We ran HSE06 on BaSrCuSi2O7 in P21 and found that its density is 4.332 g/cm³, its mean distance to the nearest neighbour is 1.809 Å, its lattice constant a is 5.174 Å, its lattice constant b is 8.221 Å, its lattice constant c is 8.231 Å and its β of the conventional cell is 90.72 °.

We ran BEEF-vdW on La2NBi in P4/nmm and found that its density of states within about 0.2 eV of the Fermi level is 0.107 states/eV per atom.

When a (001) thin film of Au-Sn-Bi compound Au2SnBi (about 8 Å thick ({10-10} on the underlying hexagonal axes)) is calculated with HSE06, the density of states within about 0.2 eV of the Fermi level is 0.306 states/eV per atom.

We ran HSE06 on a Zn_i^{0} center in Sc-Pd-Zn compound Sc3Pd2Zn3 in P-62m (24-atom cell, from the pure elements) (remark: doubtful: it includes the strain energy of another functional's geometry) and found that its defect formation energy is -0.42 eV.

We ran r2SCAN+D3(BJ) on a V_S^{0} center (site 4 of 4) in tantalum niobium molybdenum sulfide TaNb2MoS8 in P-6m2 (48-atom cell) and found that its mean outward shift of the defect site's first shell of neighbours is 0.180 Å and its largest shift of a host atom is 0.438 Å.

When a Pd_Cu center (site 1 of 3) in Co-Ni-Cu compound Co6NiCu3 in P3m1 (16.7% Pd) is calculated with HSE03, the density of states within about 0.4 eV of the Fermi level is 0.363 states/eV per atom, the spin polarisation near the Fermi level is -33.33 %, the net spin moment of the cell is 25.82 μB and the largest spin moment on one atom is 2.160 μB.

When 6R-calcium disilicide is calculated with revTPSS, the density of states within about 0.4 eV of the Fermi level is 0.185 states/eV per atom.

We ran r2SCAN on Nb6TeSe in Pm-3 and found that its density of states within about 0.4 eV of the Fermi level is 0.523 states/eV per atom, its shear modulus (Hill average) is 86.41 GPa, its Young's modulus (Hill average) is 221.9 GPa, its energy of mixing from Nb3Te and Nb3Se in the Pm-3n structure is 19.09 meV/atom, its Poisson's ratio (Hill average) is 0.284 and its longitudinal speed of sound in a polycrystal is 5.644 km/s.